Crystal; System; Functional; Remark; Result
Mo(110), with half a layer of O in threefold hollows (2×1); "surface Mo atom (bonded to 2 O and 10 Mo, and to N of the adsorbate; 1.1 Å below the adsorbate-free surface's top heavy atom) beside reacted imidazole (split into C3H3N2 (on Mo) and H (on Mo)), coverage 0.89 per nm²"; r2SCAN on r2SCAN+rVV10 geometries; other products may be lower; "Q_Bader of Mo (ground state) 0.83 e; Bader charge of Mo with the core hole (hole charge included) 0.36 e"
interstitial Mo in organosilicate glass (SiCOH) with a methyl-to-Si ratio of 1; charge state +1, averaged over cells; r2SCAN; the glass is a bond-switching model; "q_Bader(Mo) at the starting point of migration 1.28 e; M_tot at the migration IS 3.7 Bohr magnetons; first-neighbor distance of Mo at the starting point of the migration path 1.86 Å; deformation energy of the glass, initial site of the hop 4.21 eV"
an extra Mo atom in fluorosilicate glass (SiOF) with 7% F; charge +1, mean over cells; r2SCAN; the glass is a bond-switching model; "q_Bader(Mo) at the starting point of migration 0.90 e; M_tot at the migration IS 5 Bohr magnetons; first-neighbor distance of Mo at the starting point of the migration path 2.26 Å; deformation energy of the glass, initial site of the hop 0.47 eV"
hydroxylated monoclinic ZrO2(-111), with 4.5 bridging OH per nm²; "Mo atom (in ClMoO2; bonded to 2 O and Cl, and to 2 O of the surface) of the adsorbed product of the step O-H* + MoO2Cl2 → O-MoO2Cl* + HCl, coverage 0.75 per nm²"; r2SCAN on r2SCAN+rVV10 geometries; "the product may have lower forms; less sure, as electrons probably drifted into a level that the hole pulls down"; "Bader charge of Mo with the core hole (hole charge included) 2.30 e; adsorbate Bader electron gain in the core-hole state (overstates charge transfer) 0.62"